Within r2SCAN+rVV10, a surface O atom (bonded to 3 Zr, and to Zr of the adsorbate; 0.5 Å below the adsorbate-free surface's top heavy atom; one of 2 alike) beside reacted Zr(NMe2)4 (split into C6H18N3Zr (on O and Zr) and C2H6N (on Zr)) on bare m-ZrO2(-111) surface (coverage 0.75 per nm²) (remark: other products may be lower) is found to have an O-Zr bond length (min) of 2.22 Å, a maximum O–Zr bond length of 2.34 Å and a distance from surface O to the bonded Zr atom of the adsorbate of 2.28 Å.